Ta2Si (I4/mcm), -1.6% uniaxial strain along [100]
functional: HISS
cell volume per atom: 15.8 Å³ per atom

CoMnLaP<sub>2</sub> (F222)
functional: r²SCAN
calculated band gap E<sub>g</sub>: 0.00 eV

Sn<sub>3</sub>Ca<sub>4</sub>O<sub>10</sub> (I4/mmm)
functional: HSE06
calculated minimum direct band gap: 4.347 eV

CaSrP<sub>4</sub> (C2)
functional: GGA-PBEsol
cell volume per atom: 21.2 Å³ per atom

PbNiFe<sub>2</sub> (P4/mmm)
functional: LDA
magnetization M: 1.12 μB/atom

Mg4ZnCdO6 (C2)
functional: r²SCAN
cell volume per atom: 10.1 Å³ per atom

Pd<sub>4</sub>W (I4/m)
functional: SevenNet-l3i5 (machine-learned potential)
remark: without LO-TO splitting
highest-frequency Γ mode without LO–TO splitting: 192 cm^-1

Cu<sub>3</sub>Nb (I4/mmm)
functional: r²SCAN
density ρ: 8.963 g/cm3
average nearest-neighbour interatomic distance: 2.574 Å
lattice parameter a: 4.204 Å
c lattice constant: 5.945 Å
average distance from the Cu site to its 12 nearest neighbors: 2.707 Å